DFT results

- Nb₂LiNaO₆ (#146): MACE-MPA-0+D3(BJ) (machine-learned potential) mean atomic volume 12 Å³ per atom
- PdSb (F-43m): DFT (PBE) D_calc 6.982 g/cm^3, mean nearest-neighbour distance 2.602 Å, unit cell dimension a 6.010 Å, smallest separation between any palladium atom and another atom 2.602 Å; vs lab value: PdSb (sudburyite, P63/mmc): density = 9.41 g/cm³ (calculated from X-ray cell)
- ordered Sn₀.₅Ge₀.₅Pb₂ (#156), external pressure of 1.5 GPa: r2SCAN meta-GGA mean atomic volume 36 Å³ per atom
- SnTiS₄, two-dimensional crystal, under an in-plane biaxial strain of -2.4%: DFT (PBE) density of electronic states g(E) within roughly 0.2 eV on either side of the Fermi level 0.142 states/eV per atom, E_strain 12.30 meV/atom, mean in-plane 2D stress (positive = tensile) -2.195 N/m
- MoTiSe₄ (#187), under uniaxial strain of +2% in the [0001] direction: GFN1-xTB (tight binding) (remark: doubtful: it relaxed to a cell whose proportions differ from the given one's by over 8%) calculated band gap 0.0 eV
- CdSbSnBr (Pmmn), +1.5% uniaxial strain along [010]: DFT (PBEsol) longest Cd–neighbour distance in the first coordination sphere 2.997 Å, mean strain normal to the load axis -0.566 %
- MoCr₂ZrN₄ (#156), P3m1 site ordering, fraction of unlike pairs = 6%: MACE-MPA-0 (machine-learned potential) heat of formation -0.6 eV atom⁻¹
- CoAgGe2 (Pmn21), at 4.5 GPa: r2SCAN+rVV10 density of electronic states g(E) within roughly 0.2 eV on either side of the Fermi level 0.353 states/eV per atom
- Hf2NbTiO8 (I-42m): r2SCAN meta-GGA heat of formation -3.5 eV atom⁻¹
- MgCaF₄ (#31): PET-MAD-S 1.6 (machine-learned potential) heat of formation -3.9 eV atom⁻¹
- Zr3GeO8 (Pmmm): DFT (PBE) (remark: doubtful) static dielectric constant κ 39
- TiSnS₂Se₂, two-dimensional crystal: rSCAN density of electronic states g(E) within roughly 0.2 eV on either side of the Fermi level 0.180 states/eV per atom